Computed values

Y3RhGa5 (space group #189)
functional: DFT-r2SCAN
minimum Rh–Ga interatomic distance: 2.69 Å
Ga–Ga nearest-neighbor distance: 2.70 Å
minimum Y–Rh interatomic distance: 2.84 Å